Simulation summary

Crystal  Symmetry  Case  Theory  Result
BiNbO4  C2/c  Mo substituting for Nb, 1 in 4  DFT-HSE06  calculated HOMO-LUMO gap 1.885 eV; M_tot per cell 1 Bohr magnetons; largest local spin magnetic moment μ_spin 0.564 Bohr magnetons
VCaF₅  C2/c  -  SCAN  calculated HOMO-LUMO gap 1.561 eV
Ge₄Si  C2/m  Ga replacing Si (Ga_{Si}), 16.7% Ga doping  GFN1-xTB (tight binding)  calculated HOMO-LUMO gap 0.000 eV
MoLi₂OF₅  Cm  -  DFT-HSE06  calculated HOMO-LUMO gap 3.345 eV; largest local spin magnetic moment μ_spin 0.936 Bohr magnetons